First-principles data

PBE+D3 run on Sr3PCl3 (Pm-3m) (remark: doubtful: it includes the strain energy of another functional's geometry) finished: heat of formation = -2.12 eV atom⁻¹
PBE+D2 run on GaAlPSb (R3m) (remark: doubtful: it includes the strain energy of another functional's geometry) finished: heat of formation = -0.26 eV atom⁻¹